Computed values

rVV10 predicts that α-V2O5 (Pmmn) has an orientationally averaged effective hole mass (harmonic average) of 2.481 m_0.